Simulation summary

Compound & Space group & Functional & Result \\
\hline
Na$_{4}$Br$_{3}$I & Pm-3m, #221 & LDA & hole effective mass m$_{h}$* harmonically averaged over directions 0.791 m0 \\
KNaLi$_{2}$Be$_{4}$Sb$_{3}$P & Cm, #8 & GGA-PBEsol & formation enthalpy -0.26 eV atom⁻¹ \\
Ge$_{3}$SnO$_{8}$ & Pmmm, #47 & GGA-PBEsol & Debye temperature (elastic) 650.4 K \\
KCdSbCl$_{6}$ & P312, #149 & r²SCAN & volume per atom 31.0 Å³ per atom \\
AsNbO$_{4}$ & I4$_{1}$/a, #88 & LDA & electron effective mass m* 0.72 m0 \\
wurtzite CdO & - & SevenNet-0 (machine-learned potential) & softest optical mode frequency at q = 0 (negative if unstable) 52.42 1/cm \\
Sr3As2 & P-3m1 & LDA & elastic stiffness coefficient c$_{13}$ 31.00 GPa; elastic stiffness coefficient c$_{33}$ 43.65 GPa; elastic stiffness coefficient c$_{44}$ 29.36 GPa; VRH Poisson's ratio 0.292; longitudinal sound speed in the polycrystalline material 3.872 km s⁻¹; aggregate shear-wave velocity V$_{S}$ 2.098 km s⁻¹ \\
BaLaAg2Zn2 & P-3m1 & r²SCAN & volume per atom 26.4 Å³ per atom \\